DFT results

formula	space group	system	method	result	measured
Mg2ZrTiO6	R3	+2.4% biaxial strain in the (11-20) plane	r²SCAN	lattice constant c 28.67 Å; density 4.229 g/cm³; mean distance to the nearest neighbour 1.970 Å; shortest distance from O to its first shell of neighbours 1.871 Å; longest distance from O to its first shell of neighbours 2.281 Å; strain normal to the (11-20) plane -1.807 %	-
F2 Np1 O2	R3̄m	uniaxially strained by +2% along [112̄0]	rVV10	lattice constant c 14.82 Å; density 6.573 g/cm³; mean distance to the nearest neighbour 2.033 Å; shortest distance from O to its first shell of neighbours 1.773 Å; longest distance from O to its first shell of neighbours 1.773 Å; mean transverse strain -0.626 %	unstrained F2 Np1 O2 (UO2F2 type, R-3m): a = 4.178, c = 15.8 Å; unstrained F2 Np1 O2 (hexagonal, R-3m): density 6.4 g/cm³